Formula  Symmetry  Case  Method  Remark  Result
β-silicon nitride  P6₃/m  B_Si–Hᵢ pair, net spin 0 μB at charge 0 and 1 μB at charge -1, in a metastable form at charge -1  HISS  it has rearranged away from the named sites; one charge is never the lowest (negative U); this method missed its lab check  (0/1-) acceptor level above the valence band 5.79 eV; (0/1-) acceptor level below the conduction band 0.84 eV
monoclinic hafnium oxide  -  Hfᵢ center, net spin 1 μB at charge +1 and 0 μB at charge 0, in a metastable form at charge +1  DD-r2SCAN  -  (1+/0) donor level above the valence band 5.24 eV; (1+/0) donor level below the conduction band 1.34 eV
diamond-cubic germanium  Fd3̄m  I_Ge center  HSE06 hybrid DFT  an unsure finite-size correction; a charge may not be stable; spin-orbit coupling matters here, and is left out; this method missed its lab check  (2+/1+) double donor level above the valence band 0.28 eV; (2+/1+) double donor level below the conduction band 0.48 eV
F adatom on a freestanding SnO monolayer  -  -  dielectric-dependent range-separated hybrid r2SCAN  one charge is never the lowest in HSE06 (negative U); such values missed their lab check  (1+/0) donor level above the valence band 2.74 eV; (1+/0) donor level below the conduction band 2.88 eV; charge-state transition energy E(+1/0) on the absolute vacuum scale -4.32 eV; (0/1-) acceptor level above the valence band 1.98 eV; (0/1-) acceptor level below the conduction band 3.64 eV; charge-state transition energy E(0/-1) on the absolute vacuum scale -5.08 eV